bilayer Ruddlesden–Popper La₃Ni₂O₇ in No. 63 by r²SCAN+U → spectral width of the indefinite-permittivity range 0.31 eV, ⟨ε2^inter⟩ (800–2500 nm) 4.0
YSc₂In₃ in No. 123 by r2SCAN meta-GGA → enthalpy of formation -0.5 eV/atom
RbAlS₃ in No. 9 by r²SCAN+rVV10 → shear elastic modulus 7.0 GPa, E-modulus 18.9 GPa, Poisson's ratio 0.34, density ρ 2.59 g cm⁻³, bulk modulus of elasticity 17.6 GPa, universal anisotropy 7.4
Ca₃BiP in No. 167 by r²SCAN+rVV10 → Ca-site Vzz -6.12 ×10²¹ V/m², (Vxx − Vyy)/Vzz at the Ca site 0.32, Ca NQCC (absolute value) 6.04 MHz, position of the highest-frequency peak in the calcium NQR spectrum 1.28 MHz, Bi-site Vzz 15.0 ×10²¹ V/m², (Vxx − Vyy)/Vzz at the Bi site 0.00
Ca6SiBi2 in P-62m by r²SCAN+rVV10 → incompressibility 38 GPa
BaPtCuAl in R3m by r2SCAN meta-GGA → ħω_p 4.92 eV, vF,rms 6.03 ×10⁵ m/s, resistivity–mean free path product (ρλ) 14.0 ×10⁻¹⁶ Ω m², ħω_p,min 2.52 eV, maximum plasma energy ħω_p 5.76 eV, best-axis ρλ 10.9 ×10⁻¹⁶ Ω m²
BaPbF₄ in No. 123 by r2SCAN meta-GGA → mean Bader basin volume V_Bader of Ba 23.8 Å^3, mean Bader basin volume V_Bader of Pb 21.4 Å^3, mean Bader basin volume V_Bader of F 15.8 Å^3
LaNiPdSb2 in P4/nmm by r2SCAN meta-GGA → unscreened Drude plasma energy 3.64 eV, lowest principal unscreened plasma frequency 2.77 eV, position of the lowest plasmon resonance 14.49 eV, percentage of solar radiation absorbed by an opaque slab 46 %, visible transmittance T_vis at a film thickness of 10 nm 32 %, spectral width of the indefinite-permittivity range 0.00 eV
Na₃FeS₃ in No. 14 by r2SCAN meta-GGA → band gap pressure coefficient -33.3 meV/GPa, calculated ∂Eg/∂(ln V) 0.97 eV, calculated derivative of the smallest direct gap with respect to ln V 0.78 eV, relative change in magnetic moment per unit volumetric strain, (dM/M)/(dV/V) 0.06, bulk modulus of elasticity 29.1 GPa
Hf2TiRh9 in P4/mmm by r2SCAN meta-GGA → mean Bader basin volume V_Bader of Hf 11.6 Å^3, mean Bader basin volume V_Bader of Ti 8.9 Å^3, mean Bader basin volume V_Bader of Rh 16.0 Å^3
Li5Mn6O12 in P1 by HSE06 hybrid DFT → calculated electronic band gap 2.7 eV
Sc₂Co₃Ir in No. 194 by r2SCAN meta-GGA → enthalpy of formation -0.5 eV/atom
SrZn2Sn2 in C2/m by r2SCAN meta-GGA → shear elastic modulus 34.4 GPa, E-modulus 84.7 GPa, Poisson's ratio 0.23, density ρ 6.17 g cm⁻³, bulk modulus of elasticity 52.0 GPa, universal anisotropy 0.53
YPt₂Al₉ in No. 141 by r2SCAN meta-GGA → Y 4d PDOS at EF (states/eV/Y atom) 0.75, Pt 5d PDOS at EF (states/eV/Pt atom) 0.14, Al 3p PDOS at EF (states/eV/Al atom) 0.21
Ba₂MgC₆O₆N₆ in No. 148 by r2SCAN meta-GGA → me* (∥ ab) 1.9 mₑ, electron m* (∥ c) 2.9 mₑ
PdGe₂ in No. 64 by r2SCAN meta-GGA → average Pd Bader charge -0.51 e, average Ge Bader charge 0.25 e